Simulation summary

Formula & Space group & Method & Volume, as a learned potential alone relaxes it [Å³ per atom] & Formation energy, as a learned potential alone relaxes it [eV per atom] & Energy above rivals, as a learned potential alone relaxes it [meV per atom] \\
\hline
LiTbMg3Cd2 & F222 & a learned potential, which relaxed it where DFT didn't & 22.11 & -0.117 & 74 \\
Lu2Se3 & P21/m, no. 11 & a learned potential, which relaxed it where DFT didn't & 25.32 & -2.056 & 75 \\
Lu9Ir2Pb8 & P422 & a learned potential, which relaxed it where DFT didn't & 26.63 & -0.507 & 92 \\
RbP2ON3 & P21, no. 4 & a learned potential, which relaxed it where DFT didn't & 14.40 & -1.089 & 8 \\
BiCr2AsO6 & R3, no. 146 & a learned potential, which relaxed it where DFT didn't & 13.61 & -1.811 & 20 \\
HfBTe3 & R-3, no. 148 & a learned potential, which relaxed it where DFT didn't & 26.57 & -0.491 & 152 \\
MnAs2O5 & P1, no. 1 & the learned potential PET-OMATPES, at its own relaxed structure and not DFT's & 15.32 & -1.494 & 46 \\
Cs3LaTe6 & R-3c, no. 167 & a learned potential, which relaxed it where DFT didn't & 45.66 & -1.001 & 148 \\
LiSbOS & Pna21, no. 33 & a learned potential, which relaxed it where DFT didn't & 17.85 & -1.220 & 109 \\